First-principles data

r2SCAN+U fit to orders gives Fe₃CrO₆ (space group R32) (transition: Néel) a paramagnetic Curie temperature θ_p by total-energy mapping of magnetic orders of -861 K, a spin-wave bandwidth (total-energy mapping method) of 99 meV and a magnon speed from a fit to the energies of magnetic configurations of 27.8 km s⁻¹.

r2SCAN+U fit to orders gives MnVO₃ (space group Cmcm) (transition: Curie) a paramagnetic Curie temperature θ_p by total-energy mapping of magnetic orders of 20 K, a spin-wave bandwidth (total-energy mapping method) of 131 meV and a D_sw (energy-mapping method) of 29 meV Å². In experiments on MnVO3 (MnVO3 II, orthorhombic distorted perovskite, Pnma), the Curie-Weiss temperature is -250 K (Curie-Weiss fit above 100 K).

r2SCAN+U fit to orders gives α-MnO₂ (transition: Néel) a paramagnetic Curie temperature θ_p by total-energy mapping of magnetic orders of -12 K, a spin-wave bandwidth (total-energy mapping method) of 34 meV and a magnon speed from a fit to the energies of magnetic configurations of 5.2 km s⁻¹. In the lab, MnO2 (phase not stated) shows a Curie-Weiss temperature of -480 K.

r2SCAN fit to orders gives RbNaMn2P2 (space group P4/nmm) (transition: Néel) a paramagnetic Curie temperature θ_p by total-energy mapping of magnetic orders of -2458 K.

r2SCAN+U fit to orders predicts that Mn2F5 (space group C2221) has a paramagnetic Curie temperature θ_p by total-energy mapping of magnetic orders of 172 K. When Mn2F5 (phase not stated) is measured, the Curie-Weiss temperature is -45 K (magnetic susceptibility).

r2SCAN+U fit to orders gives Cs3CrF5 (space group P4/mbm) (transition: Curie) a paramagnetic Curie temperature θ_p by total-energy mapping of magnetic orders of 100 K and a spin-wave bandwidth (total-energy mapping method) of 26 meV.

r2SCAN+U fit to orders predicts that CsCoFeO₄ (space group P312) has a paramagnetic Curie temperature θ_p by total-energy mapping of magnetic orders of -2544 K, a magnon speed from a fit to the energies of magnetic configurations of 67.1 km s⁻¹ and a MFA antiferromagnetic transition temperature T_N by energy-mapping analysis of 2305 K.

r2SCAN+U+rVV10 fit to orders gives K3Fe2Cl9 (space group C2) (transition: Néel) a paramagnetic Curie temperature θ_p by total-energy mapping of magnetic orders of -317 K, a spin-wave bandwidth (total-energy mapping method) of 22 meV and a magnon speed from a fit to the energies of magnetic configurations of 9.4 km s⁻¹.

r2SCAN+rVV10 fit to orders predicts that W3Mo2Se6Cl6 (space group P31m) (transition: Néel) has a paramagnetic Curie temperature θ_p by total-energy mapping of magnetic orders of -1424 K, a spin-wave bandwidth (total-energy mapping method) of 232 meV and a magnon speed from a fit to the energies of magnetic configurations of 84.6 km s⁻¹.

r2SCAN fit to orders gives BaMnFeOSe2 (space group P21/m) (transition: Néel) a paramagnetic Curie temperature θ_p by total-energy mapping of magnetic orders of -1093 K.

r2SCAN+rVV10 fit to orders predicts that CrH(NH2)2 (space group C2/c) (transition: Néel) has a paramagnetic Curie temperature θ_p by total-energy mapping of magnetic orders of -650 K, a spin-wave bandwidth (total-energy mapping method) of 113 meV and a magnon speed from a fit to the energies of magnetic configurations of 43.6 km s⁻¹.

r2SCAN+U fit to orders gives Tl2MnF6 (space group F-43m) (transition: Néel) a paramagnetic Curie temperature θ_p by total-energy mapping of magnetic orders of -215 K, a spin-wave bandwidth (total-energy mapping method) of 15 meV and a magnon speed from a fit to the energies of magnetic configurations of 9.6 km s⁻¹.